DFT results

rhombohedral Al4C3 (R-3m) by r²SCAN's harmonic phonons, and in part a learned potential's expansion of a structure that it relaxed and DFT didn't -> zero-point renormalization of the band gap (r2SCAN phonons) -245 meV, band gap renormalization at room temperature relative to the static lattice (r2SCAN phonons) -300 meV, temperature derivative of the energy gap at T ≈ 300 K, with r²SCAN phonons -0.359 meV/K
Sc₂In₄O₉ (No. 165) by r²SCAN's harmonic phonons, and in part a learned potential's expansion of a structure that it relaxed and DFT didn't -> zero-point renormalization of the band gap (r2SCAN phonons) -391 meV, band gap renormalization at room temperature relative to the static lattice (r2SCAN phonons) -489 meV, temperature derivative of the energy gap at T ≈ 300 K, with r²SCAN phonons -0.642 meV/K
α-Al2O3 (R-3c) by r²SCAN's harmonic phonons, and in part a learned potential's expansion of a structure that it relaxed and DFT didn't -> zero-point renormalization of the band gap (r2SCAN phonons) -838 meV, band gap renormalization at room temperature relative to the static lattice (r2SCAN phonons) -933 meV, temperature derivative of the energy gap at T ≈ 300 K, with r²SCAN phonons -0.780 meV/K